Computed values

Q: What does rVV10 give for Mo2S2SeTe (space group Pm) (remark: without LO-TO splitting)?
A: The highest zone-center phonon is 383 cm⁻¹.

Q: What does DFT (PBEsol) give for Hf5Ru4In (space group P4/mmm) (remark: without LO-TO splitting)?
A: The highest zone-center phonon is 213 cm⁻¹.

Q: What does DFT (PBEsol) give for Mg3ZrAu2 (space group Pmc2_1) (remark: without LO-TO splitting)?
A: The highest zone-center phonon is 308 cm⁻¹.

Q: What does PET-OMAD-S (machine-learned potential) give for MgYRh (space group P-62m) (remark: without LO-TO splitting)?
A: The highest zone-center phonon is 311 cm⁻¹.

Q: What does DFT (PBEsol) give for ZnAl4As4Se (space group R3m) (remark: without LO-TO splitting)?
A: The highest zone-center phonon is 381 cm⁻¹.

Q: What does MACE-MPA-0 (machine-learned potential) give for MgNbOsGa (space group F-43m) (remark: without LO-TO splitting)?
A: The highest zone-center phonon is 339 cm⁻¹.

Task: estimate the DFT (PBEsol) result for GaAl4Sb5 (space group I-4m2) (remark: without LO-TO splitting).
Answer: highest zone-center phonon 335 cm⁻¹

Task: estimate the MACE-MPA-0 (machine-learned potential) result for Zr4Ta2C5 (space group C2/m) (remark: without LO-TO splitting).
Answer: highest zone-center phonon 652 cm⁻¹

Q: What does PET-OMAD-S+D3(BJ) (machine-learned potential) give for YTaIr2Sb2 (space group Pmn2_1) (remark: without LO-TO splitting)?
A: The highest zone-center phonon is 235 cm⁻¹.

Q: What does DFT (PBEsol) give for WVO4 (space group Pbcn) (remark: not the ground state; doubtful; without LO-TO splitting)?
A: The highest zone-center phonon is 735 cm⁻¹.

Task: estimate the DFT (PBEsol) result for InSn5 (space group Cmmm) (remark: doubtful: it relaxed to a cell whose proportions differ from the given one's by over 8%; without LO-TO splitting).
Answer: highest zone-center phonon 100 cm⁻¹

Q: What does DFT (PBEsol) give for Ba5Ag (space group P4/mmm) (remark: without LO-TO splitting)?
A: The highest zone-center phonon is 89 cm⁻¹.

Q: What does MACE-MPA-0 (machine-learned potential) give for IrCo2Ga (space group F-43m) (remark: without LO-TO splitting)?
A: The highest zone-center phonon is 198 cm⁻¹.

Task: estimate the MACE-MPA-0 (machine-learned potential) result for Cr2Pd2C (space group R-3m) (remark: without LO-TO splitting).
Answer: highest zone-center phonon 576 cm⁻¹

Task: estimate the PET-OMAD-S (machine-learned potential) result for Pt2Cu13 (space group P-1) (remark: without LO-TO splitting).
Answer: highest zone-center phonon 241 cm⁻¹

Q: What does DFT (PBEsol) give for PtCuAl4 (space group C2/m) (remark: without LO-TO splitting)?
A: The highest zone-center phonon is 320 cm⁻¹.